First-principles data

Crystal & Symmetry & Case & Theory & Remark & Result \\
\hline
α-quartz silicon dioxide & P3₂21, trigonal & B-C pair (B_Si–C_Si), charge 0, C1 symmetry, atom: the defect's B, with 3 O as neighbours & r2SCAN meta-GGA & - & on-site force constant (stiffest axis, with all other atoms held) 52.9 eV/Å²; on-site force constant (middle axis, with all other atoms held) 49.5 eV/Å²; on-site force constant (softest axis, with all other atoms held) 13.4 eV/Å² \\
three-step RuCl₄/SiH₄/H₂ thermal ALD process for RuSi on Ru/Si-terminated RuSi(110) (CsCl structure) & - & doses: 10 Pa for 2 s then 100 Pa for 10 s then 100 Pa for 10 s, with 5 s purges & a mean-field microkinetic model on rev-vdW-DF2 (worse than guessing on published processes) & this model missed its lab check; growth from the precursor alone may be false; some by-products' volatility is assumed; unlimited, CVD-like growth from an endless supply of gas, off the film's composition; the amount may depend on the film's assumed reach; the outcome rests on a by-product's vapour pressure, which is very unsure & net Ru growth per cycle (400 °C) 44 atoms/nm²; net Si growth per cycle (400 °C) 66 atoms/nm² \\